HISS gives one N atom replacing one O atom in amorphous In-Ga-Zn oxide (In:Ga:Zn atomic ratio 1:3:2) (for E$_F$ at the conduction band minimum and ½N$_2$ and ½O$_2$ reservoirs, at the oxygen site formerly bound to gallium at 1.82 and 1.83 Å and zinc at 1.99 Å) (remark: a learned potential made the glass; not checked against measurements, and a related check on crystals missed; a single hole may be bound too weakly; one site in one model) a charged-state formation energy (q = 0) of 4.79 eV.
LAK predicts that orthorhombic Rb$_2$LaNb$_2$O$_7$ in Cmcm, no. 63 (r2SCAN-relaxed structure, c < b < a) has a Fermi velocity averaged over the Fermi surface of 5.65 ×10⁵ m/s.
r²SCAN on HSE06 geometries gives a native silicon interstitial in c-Si (charge +1, spin 1/2, about C3v symmetry, nucleus: Si with 4 Si at 2.35 to 2.37 Å, 4.49 Å from the atom with the most spin, mean of 3 alike) (remark: this charge is never the stable one; the isotropic part lacks core polarization) a Si-29 contact hyperfine constant of -61.3 MHz and an anisotropic ²⁹Si hyperfine constant b (A∥ = a + 2b) of -2.29 MHz.
DD-PBE0 on HSE06 geometries gives aluminum substituting for silicon in orthorhombic Si$_2$N$_2$O in Cmc2$_1$, no. 36 (charge +1, spin 1, about C1 symmetry, nucleus: Al with 1 O at 1.67 Å and 3 N at 1.79 to 1.90 Å, part of the defect, 1.88 Å from the atom with the most spin) a spin density integrated over the atom's Voronoi cell of -0.007 electrons.
harmonic transition-state theory on r²SCAN+rVV10//rev-vdW-DF2 gives the reaction CH2NH2* → CH2* + NH2* on Co/Si-terminated CoSi(100) (remark: the same calculation in rev-vdW-DF2 missed its lab check on barriers; the energy of spin polarization is rev-vdW-DF2's; the slab's lower magnetic state isn't used) a log10 of the reverse rate coefficient in s⁻¹ per surface site at 300 °C, for unit coverages of the reacting species of 1.5.
DD-PBE0 on HSE06 geometries predicts that the fluorine-phosphorus pair ($\mathrm{F_{i}}$–$\mathrm{P_{Si}}$) in alpha-quartz SiO$_2$ in P3$_2$21, no. 154 (charge +1, spin 1/2, about C1 symmetry, nucleus: Si with 4 O at 1.59 to 1.68 Å, 1.68 Å from the atom with the most spin) (remark: HSE06, which gave the structure, may spread the hole too far; the isotropic part lacks core polarization) has a Si-29 contact hyperfine constant of 29.3 MHz and an anisotropic ²⁹Si hyperfine constant b (A∥ = a + 2b) of -1.02 MHz.
CCSD(T)//ωB97X-D3(BJ) gives the gas-phase dissociative ionization e⁻ + AsMe2(NCO) → AsMe2 + NCO⁺ + 2 e⁻ (remark: not checked against measurements) a thermochemical threshold at 0 K of 15.22 eV.
PBEsol on r²SCAN geometries predicts that ruthenium diffusion via vacancies in cubic TiN in Fm$\bar{3}$m, no. 225 (N-site substitutional–vacancy pair, vacancy also on the N site) (remark: not checked against measurements) has a vacancy–solute binding energy, positive for attraction of 0.05 eV.
HSE06 on r²SCAN+rVV10 geometries predicts that GaN (wurtzite), Yb content 33.3% of cation sites (unstressed, one Ga$_{32}$Yb$_{16}$N$_{48}$ SQS, +P to −P along the lowest unconstrained path located, 48 f.u. switched) (remark: not checked against measurements) has a transition-state energy for polarization switching, relative to the initial polar state of 59.4 meV per formula unit.
DD-RSH-CAM predicts that interstitial Co in GeSi3 in P-4m2 (an ordered alloy) (remark: a lower state may be missing; a further charge may be stable; this method missed its lab check) has a highest thermodynamically stable charge state of 1 e and a lowest stable defect charge state of 0.00 e.
r²SCAN+rVV10 predicts that lone Ru atom on a free-standing 1H-MoS$_2$ sheet, one layer thick, with Nb substituting for one Mo (TS for passing through the sheet) has a shortest Ru–Nb interatomic distance of 2.92 Å and a deformation energy of the sheet of 6.49 eV.
RPBE//rev-vdW-DF2 gives the reaction CoCp(CO)* → Co(Cp)* + CO* on Si-terminated CoSi2(111) an intrinsic activation energy of the surface step, from the adsorbed reactant of 0.40 eV.